c-BP, Ge substituting for P (Ge_{P}), defect charge -1, carrier-phonon scattering not included by r2SCAN + T-matrix and Boltzmann transport (remark: this method missed its lab check on dopants that give free carriers) -> concentration of defects at which the phonon thermal conductivity at 300 K falls by 10% 2.6e+18 per cm³, concentration of defects at which the phonon thermal conductivity at 300 K falls by 50% 5.8e+19 per cm³
gas-phase dissociation MeNO2 → NO2 + CH3, parent molecule: nitromethane by r2SCAN-D4//ωB97X-D3(BJ) (remark: not checked against measurements) -> energy required to break the bond at T = 0 K 2.24 eV
gas-phase insertion Co(tmeda)Cl2 + SiH2 → Co(SiH2Cl)(tmeda)Cl, tmeda: tetramethylethylenediamine by ωB97X-D3(BJ) -> reaction entropy change ΔS at 298 K and a pressure of 1 bar -157.3 J/(mol K), zero-point vibrational energy contribution to the heat of reaction 15.5 kJ mol⁻¹
β-Si3N4, interstitial O atom (O_{i}), net spin moment: 0 μB for charge 0, 1 μB for charge -1 by DD-r2SCAN (remark: a lower electronic state was found; one charge is never the lowest (negative U); the carrier changes its orbital on the way; from an extrapolated curve; such barriers missed their lab check, and real ones can be far lower) -> classical barrier to electron trapping by the defect in charge state 0, from configuration-coordinate curves 0.00 eV
reaction of adsorbed Cp with adsorbed atomic O to form adsorbed cyclo[CCHCHCHCH] and adsorbed OH on Mo(110) by optB88-vdW//rev-vdW-DF2 (remark: the same calculation in rev-vdW-DF2 missed its lab check) -> activation energy E_a (reference: reactants adsorbed separately) 1.55 eV
Zn and Si co-doped wurtzite AlN (4.17% and 4.17% of cation sites, respectively), zero stress, single Al44Zn2Si2N48 SQS, homogeneous polarization switching via the nonpolar h-BN-like phase by DFT-PBEsol (remark: not checked against measurements) -> transition-state energy for polarization switching, relative to the initial polar state 218.2 meV per formula unit, energy of the switched state relative to the initial state, with the dopant sites unchanged 0.7 meV per formula unit, spontaneous polarisation along c, taken as half the switched charge 134.8 μC/cm2
gas-phase reaction ZrCl4(OH2) → ZrCl4 + H2O by a collision-limit estimate on ωB97M(2)//PBE0-D3(BJ) (remark: not checked against measurements) -> upper-limit estimate of log10(k_∞ / s⁻¹) at T = 200 °C 9.5, upper-limit estimate of log10(k_∞ / s⁻¹) at T = 300 °C 10.6, upper-limit estimate of log10(k_∞ / s⁻¹) at T = 400 °C 11.4
a-HfO2 (6.7 OH/nm²) with 1.7 HCl/nm² adsorbed, surface area of 1.20 nm² per cell by r2SCAN+rVV10 (remark: one patch of a glass that a learned potential made) -> Q_Bader (mean) of added Cl bound to 1 Hf -0.74 e, mean Cl-Hf bond length for added Cl bonded to 1 Hf 2.544 angstrom